Simulation summary

We ran r2SCAN on Cu$_{2}$SiO$_{3}$ in Imm2 and found that its percent expansion of the a axis for 1% volume expansion is 0.14, its axial strain ε$_{b}$ (%) at a volume strain of 1% is 0.04 and its percentage lattice strain Δc/c at 1% volume dilatation is 0.82.
We ran r2SCAN on LaRuGe$_{3}$ in I4mm and found that its percent expansion of the a axis for 1% volume expansion is 0.32 and its percentage lattice strain Δc/c at 1% volume dilatation is 0.35.
When BaVO3 in P1 is calculated with r²SCAN+U, the percent expansion of the a axis for 1% volume expansion is 0.34, the axial strain ε$_{b}$ (%) at a volume strain of 1% is 0.31 and the percentage lattice strain Δc/c at 1% volume dilatation is 0.34.
When PdSe in P4$_{2}$/m is calculated with r2SCAN, the percent expansion of the a axis for 1% volume expansion is 0.36 and the percentage lattice strain Δc/c at 1% volume dilatation is 0.28.
When Sr$_{2}$NdSbO$_{6}$ in P2$_{1}$/c is calculated with r2SCAN, the percent expansion of the a axis for 1% volume expansion is 0.33, the axial strain ε$_{b}$ (%) at a volume strain of 1% is 0.31 and the percentage lattice strain Δc/c at 1% volume dilatation is 0.34.
When CaTiO3 in Cmcm is calculated with r2SCAN, the percent expansion of the a axis for 1% volume expansion is 0.37, the axial strain ε$_{b}$ (%) at a volume strain of 1% is 0.31 and the percentage lattice strain Δc/c at 1% volume dilatation is 0.32.
We ran r2SCAN on YPt$_{2}$In in P6$_{3}$/mmc and found that its percent expansion of the a axis for 1% volume expansion is 0.28 and its percentage lattice strain Δc/c at 1% volume dilatation is 0.45.
When ZrCuSn$_{2}$ in P4/nmm is calculated with r2SCAN, the percent expansion of the a axis for 1% volume expansion is 0.30 and the percentage lattice strain Δc/c at 1% volume dilatation is 0.40.
We ran r2SCAN on Ca(SCN)$_{2}$ in C2/c and found that its percent expansion of the a axis for 1% volume expansion is 0.58, its axial strain ε$_{b}$ (%) at a volume strain of 1% is 0.18 and its percentage lattice strain Δc/c at 1% volume dilatation is 0.24.
When Ca3Pd in Pnma is calculated with r2SCAN, the percent expansion of the a axis for 1% volume expansion is 0.13, the axial strain ε$_{b}$ (%) at a volume strain of 1% is 0.48 and the percentage lattice strain Δc/c at 1% volume dilatation is 0.39.
We ran r²SCAN+rVV10 on HfTe5 in Cmcm and found that its percent expansion of the a axis for 1% volume expansion is 0.15, its axial strain ε$_{b}$ (%) at a volume strain of 1% is 0.64 and its percentage lattice strain Δc/c at 1% volume dilatation is 0.21.
We ran r²SCAN+rVV10 on Bi$_{4}$InSe$_{7}$ in P$\bar{3}$m1 and found that its percent expansion of the a axis for 1% volume expansion is 0.20 and its percentage lattice strain Δc/c at 1% volume dilatation is 0.61.
When Fe4Ga in I4/m is calculated with r2SCAN, the percent expansion of the a axis for 1% volume expansion is 0.32 and the percentage lattice strain Δc/c at 1% volume dilatation is 0.36.
We ran r2SCAN on AlB2-type VB$_{2}$ in P6/mmm and found that its percent expansion of the a axis for 1% volume expansion is 0.29 and its percentage lattice strain Δc/c at 1% volume dilatation is 0.43.
We ran r2SCAN on ordered Rb0.5Li3.5SiO4 in C2/m and found that its percent expansion of the a axis for 1% volume expansion is 0.37, its axial strain ε$_{b}$ (%) at a volume strain of 1% is 0.28 and its percentage lattice strain Δc/c at 1% volume dilatation is 0.35.
We ran r²SCAN+rVV10 on CuSe2O5 in C2/c and found that its percent expansion of the a axis for 1% volume expansion is 0.28, its axial strain ε$_{b}$ (%) at a volume strain of 1% is 0.34 and its percentage lattice strain Δc/c at 1% volume dilatation is 0.26.